1. MgHgS2 [P-4m2]: derived from AMSET without the carriers' screening of phonons (r²SCAN's bands fitted to HSE06's, with spin-orbit coupling), and from the phonons' Boltzmann equation (r²SCAN) figure of merit zT at 600 K and optimal hole doping, with κ_l scaled from its 300 K value 0.322